Simulation summary

Formula, Case, Theory, Remark, Result
"hydroxylated α-Al2O3(0001), with 15.3 bridging OH per nm²", "reaction O-H* + O-Y(OH)2* → (O)2Y(OH)* + H2O (condensation; following O-H* + YCp3 → O-Y(C5H5)2* + CpH and then O-Y(C5H5)2* + H2O → O-Y(C5H5)(OH)* + CpH and then O-Y(C5H5)(OH)* + H2O → O-Y(OH)2* + CpH; the grafted Y is bonded to one O and two OH of the surface), 1.37 nm² cell", HSE06-D3(BJ)//r²SCAN+rVV10, not checked against measurements, "activation barrier 0.64 eV; reverse barrier (from the adsorbed products) 0.03 eV; overall barrier (largest rise from any state to a later one, desorption included) 1.51 eV"
clean (111)B surface of InAs with 2×2 reconstruction, "reaction AsH2C(CH3)3(g) → AsHC(CH3)3* + H* (dissociative adsorption) at two atoms of one trimer (bare As and bare As), 1.92 nm² cell", RPBE//r²SCAN+rVV10, r2SCAN+rVV10 missed its lab check on barriers, activation barrier (from the adsorbed state) 1.72 eV; transition-state energy (relative to the separated reactants) 1.97 eV; reverse barrier 1.29 eV; overall barrier (largest rise from any state to a later one) 1.97 eV